Simulation summary

When a (010)-oriented surface of orthorhombic Y2Rh2Zn (space group Immm, orthorhombic) (thickness t = 8.7 Å) is calculated with DFT (LDA), the electronic DOS in a window of about ±0.2 eV centered on the Fermi energy is 0.557 states/eV per atom. We ran DFT-HSE06 on a (100)-oriented surface of tetragonal TaGa2Al (space group I4/mmm, tetragonal) (thickness t = 15.2 Å) and found that its electronic DOS in a window of about ±0.2 eV centered on the Fermi energy is 0.257 states/eV per atom. When a (11-20) film of Co2NiSi3 (about 8 Å thick ({110} on the underlying cubic axes), with Ir for the outermost Co) is calculated with DFT-HSE06, the electronic DOS in a window of about ±0.2 eV centered on the Fermi energy is 0.275 states/eV per atom. When monoclinic Ta2W2C3Si (space group C2/m, monoclinic) is calculated with DFT-PBEsol, the electronic DOS in a window of about ±0.2 eV centered on the Fermi energy is 0.391 states/eV per atom, the Voigt–Reuss–Hill shear modulus is 75.27 GPa, the Young's modulus (Voigt–Reuss–Hill average) is 201.3 GPa, the Poisson's ratio (Voigt–Reuss–Hill average) is 0.337, the speed of sound (longitudinal, polycrystalline) is 4.749 km s⁻¹ and the transverse sound velocity vt of the polycrystalline aggregate is 2.353 km s⁻¹.